First-principles data

According to DFT (r2SCAN), a Ga atom (neighbours O at 1.86, 1.88 and 1.94 Å; H at 1.55 Å; nearest metal In at 3.01 Å; 1.55 Å from the defect) at an O vacancy holding one H (charge -1; as H on metal; the missing O was bonded to 1 In and 2 Ga; nearest metals Ga at 1.6 Å, In at 1.7 Å, Ga at 2.1 Å, In at 3.5 Å and In at 3.6 Å) in amorphous In-Ga-Zn oxide (In:Ga:Zn = 4:1:1) (remark: such values missed their lab check; a learned potential made the glass; it may ionize in a larger cell; metals trap two of the electrons, and in HSE06 such forms are almost never as stable as charge +1) has a nuclear quadrupole coupling constant C_Q of ⁷¹Ga of -29.7 MHz and an asymmetry η$_{Q}$ of the quadrupole coupling tensor of 0.83.